DFT (PBEsol) gives Mg4Zn4S5Se3 in R3m a theoretical band gap of 1.8 eV.
r2SCAN meta-GGA gives SnBi₂CaO₆ in R3 a theoretical band gap of 3.5 eV.